{"compound": "LaZnAl", "space_group": "Imm2, orthorhombic", "system": "(001) plane strained biaxially by -2%", "method": "r²SCAN", "lattice constant a [Å]": 4.581, "cell parameter along the b axis [Å]": 7.612, "length of lattice vector c [Å]": 7.744, "crystal density [g cm⁻³]": 5.689, "mean NN distance [Å]": 2.818, "d_min(Zn–first shell) [Å]": 2.656}